Calculated properties

When rhombohedral La2ScAlO6 [R-3, No. 148] (+1% biaxial strain parallel to (0001)) is calculated with DFT-PBEsol, the lattice parameter a is 5.612 angstrom, the unit-cell edge length c is 13.27 angstrom, the D_calc is 6.136 g/cc, the mean nearest-neighbour (NN) spacing is 2.036 angstrom, the distance from lanthanum to the closest atom in its first coordination shell is 2.410 angstrom and the longest La bond length in the first coordination shell is 2.410 angstrom.
When trigonal ZrNb4VN6 [P3m1, No. 156] (keeping the RuNb4VN6 lattice) is calculated with DFT-PBEsol, the mean nearest-neighbour (NN) spacing is 2.145 angstrom and the ⟨d⟩ from the Zr site to its 6 NNs is 2.221 angstrom.
We ran PET-OMat-S (machine-learned potential) on rhombohedral CrIr3Si4 [R3, No. 146] and found that its stiffness matrix element C44 is 44.69 GPa.
When hexagonal AgAl7 [P-6m2, No. 187] is calculated with PET-OMat-S (machine-learned potential), the formation energy per atom is 0.02 eV per atom.
We ran r2SCAN+rVV10 on tetragonal HfSn3O8 [I-42m, No. 121] (at p = 10 GPa) and found that its hole effective mass (harmonic mean over directions) is 1.473 m0.
When trigonal Ni2CuSn [P3m1, No. 156] (biaxially strained by -4.5% in the (0001) plane, cell otherwise fixed) is calculated with DFT-PBE, the N(E) within ~0.4 eV of EF is 0.527 states/eV per atom, the E(ε) − E(0) is 69.82 meV/atom and the mean in-plane stress σ∥ (positive = tensile) is -20.79 GPa.
We ran PET-MAD-S 1.6 (machine-learned potential) on rhombohedral PbZnSe2 [R-3m, No. 166] and found that its polycrystalline shear modulus in the Voigt-Reuss-Hill approximation is 20.98 GPa, its Hill Young's modulus EH is 56.60 GPa, its stiffness matrix element C11 is 86.33 GPa, its stiffness matrix element C12 is 53.91 GPa, its stiffness matrix element C13 is 43.50 GPa and its stiffness matrix element C33 is 107.3 GPa.
We ran DFT-PBEsol on spinel Ni2GeO4 (+0.75% biaxial strain parallel to (001)) (remark: doubtful) and found that its electron band mass is 0.75 m0.
We ran DFT-PBEsol on monoclinic TiPt3Si3Ge [Pm, No. 6] (-2% axial strain in the [010] direction) and found that its longest Ti bond length in the first coordination shell is 2.976 angstrom and its mean transverse normal strain is 0.725 %.
We ran rSCAN on tetragonal GaPO4 [I-4, No. 82] (+3.6% axial strain in the [110] direction) (remark: doubtful) and found that its hole effective mass (harmonic mean over directions) is 4.948 m0.
We ran DFT-PBEsol on SnGe3Si2N8 [Pm] (-1% uniaxial strain along [100]) and found that its cell volume per atom is 12.2 Å³/atom.
When CeOTe [F-43m] is calculated with DFT-PBE (remark: without LO-TO splitting), the highest-frequency Γ mode without LO–TO splitting is 176 cm⁻¹.
We ran PET-MAD-S 1.6 (machine-learned potential) on rhombohedral AuIn2Sn2Sb [R3m, No. 160] (+2.4% biaxial strain parallel to (0001)) and found that its E(ε) − E(0) is 5.709 meV/atom and its mean in-plane stress σ∥ (positive = tensile) is 1.325 GPa.
We ran DFT-PBE on a sheet of P2O3 and found that its formation energy per atom is -1.43 eV per atom.
We ran TPSS on tetragonal BaTi3O6 [P4/mmm, No. 123] and found that its net magnetic moment μ is 0.18 Bohr magnetons per atom.
When monoclinic Ag2BeSiO4 [Pc, No. 7] is calculated with DFT-PBEsol, the cell volume per atom is 11.1 Å³/atom.
When Ba2BiSbO6 [Fm-3m] (+2.4% biaxial strain in the (001) plane) is calculated with PET-OMat-S+D3(BJ) (machine-learned potential), the E(ε) − E(0) is 14.65 meV/atom and the mean in-plane stress σ∥ (positive = tensile) is 5.816 GPa.
When hexagonal close-packed Ni is calculated with DFT-PBE (remark: doubtful), the Fermi-surface average of vF is 1.921 10⁵ m/s.
When Nb4C3Si [P63/mmc] (-1% uniaxial strain along [0001]) is calculated with DFT-r2SCAN, the lattice parameter a is 3.202 angstrom, the unit-cell edge length c is 22.55 angstrom, the D_calc is 7.227 g/cc, the mean nearest-neighbour (NN) spacing is 2.269 angstrom, the distance from carbon to the closest atom in its first coordination shell is 2.191 angstrom and the longest C bond length in the first coordination shell is 2.264 angstrom.
When tetragonal HfTiN2 [P4/mmm, No. 123] (at p = 7.5 GPa) is calculated with DFT-PBEsol, the N(E) within ~0.2 eV of EF is 0.378 states/eV per atom and the Fermi-surface average of vF is 7.894 10⁵ m/s.
We ran DFT-PBE on spinel MnIn2O4 and found that its cell volume per atom is 13.6 Å³/atom.
We ran PBE+D3(BJ) on trigonal Ti2Se3Te [P3m1, No. 156] (-1% biaxial strain parallel to (0001)) and found that its cell volume per atom is 22.1 Å³/atom.
We ran PBE+D3(BJ) on rhombohedral AgCu3O2 [R-3m, No. 166] and found that its calculated bandgap is 0.73 eV.
When Sr2PtTeO6 [C2/m] is calculated with DFT-PBEsol, the formation energy per atom is -1.75 eV per atom.